DFT results

PBEsol predicts that a slab model of the (110) surface of SrCaSn (around 11 angstroms thick, outermost calcium swapped out for magnesium) has an electron affinity (EA) of 3.07 eV.
r2SCAN predicts that the (100) surface of Mg2Si (magnesium silicide) in P4/nmm (film thickness 6.2 Å) has a specific surface energy of 0.92 J/m2.
HSE12 gives RhGa4 in P-421c a theoretical Eg of 0.00 eV.
PBEsol gives Ba2MgAs2 in Cmc21 a V/N of 31.5 Å3/atom.
r2SCAN+SOC predicts that the (110) surface of CdS (cadmium sulfide) in P42/mnm (film thickness 17.5 Å) (remark: doubtful) has a work function φ of 4.83 eV. Measurements on CdS (P63mc) find a work function of 4.7 eV.
HSE06 gives Mg12RhIn3 in P4/mmm a formation energy of -0.15 eV/atom.
TM gives substitutional Cl on the Se site (Cl_Se) in Ga2SeTe2 in Cc (site fraction 1/6) (remark: doubtful: it includes the strain energy of another functional's geometry) a substitutional energy of 0.19 eV.
r2SCAN predicts that TaVFe4 in F-43m has an electronic DOS in a window of about ±0.4 eV centered on the Fermi energy of 0.742 states/eV per atom, a spin polarization near the Fermi level of 43.23 % and a maximum local spin moment of 2.415 μ_B.
r2SCAN gives a neutral vacant Sc site (Va_Sc) (site 1 of 4) in Y3Sc4AlN8 in P2 (vs. pure elements, 32 atoms/cell) (remark: doubtful: the cells may be in different spin or electronic states, so their differences needn't come from the stated change) a formation energy E_f of 9.61 eV.
PBEsol predicts that substitutional Nb on the Ta site (Nb_Ta) in SrTa2O6 (strontium metatantalate) in P4/mmm (site fraction 1/8) has a substitutional energy of 0.72 eV.
HSE06 predicts that Zn substituting for Cu in Sc2CuSi3 in Fmmm (1 in 6) has an electronic DOS in a window of about ±0.4 eV centered on the Fermi energy of 0.246 states/eV per atom.
rMS-RPBEl predicts that the (10-10) surface of Ta3V3Rh2 in R32 (film thickness 10.0 Å) has an electronic DOS in a window of about ±0.2 eV centered on the Fermi energy of 1.103 states/eV per atom.
HSE06 predicts that the (10-10) surface of Ca3Pd2In3Ge in P-62m (film thickness 13.1 Å) has a theoretical Eg of 0.00 eV.
PBEsol gives W substituting for Cr in CrPd3Au2 in C2/m (1 in 6) (remark: not the ground state; doubtful) a substitutional energy of -0.21 eV.
WC predicts that the (11-20) surface of VFe4AlSi2 in R-3m (film thickness 9.8 Å) has a work function φ of 4.75 eV.
PET-OMat-S (machine-learned potential) gives the (10-10) surface of MgTiN2 in R-3m (film thickness 4.3 Å) a specific surface energy of 2.53 J/m2.